{"formula": "InGa3Al2N6", "sg": "Cm", "case": "-1% biaxial strain in the (001) plane", "xc": "GGA-PBEsol", "calculated energy gap [eV]": 1.64}
{"formula": "ZrSSe", "case": "2D slab", "xc": "GFN1-xTB (tight binding)", "calculated energy gap [eV]": 0.81}
{"formula": "HfSi₅N₈", "sg": "I4̄, #82", "xc": "HSE06@PBE", "calculated energy gap [eV]": 4.78}
{"formula": "GeSi₂O₆", "sg": "C222, #21", "xc": "LDA", "calculated energy gap [eV]": 5.22}
{"formula": "Hf₃TiO₈", "sg": "P4̄m2, #115", "case": "on the lattice of Hf3ZrO8", "xc": "r²SCAN", "calculated energy gap [eV]": 2.57}
{"formula": "SiGe5N8", "sg": "Pm", "case": "-3% biaxial strain in the (010) plane, other dimensions held", "xc": "GGA-PBEsol", "calculated energy gap [eV]": 3.07}
{"formula": "In₄PAsSb₂", "sg": "Cm, #8", "case": "+1% biaxial strain in the (001) plane", "xc": "GGA-PBEsol", "calculated energy gap [eV]": 0.00}
{"formula": "AgCuO", "sg": "Cmcm, #63", "xc": "LDA", "calculated energy gap [eV]": 0.76}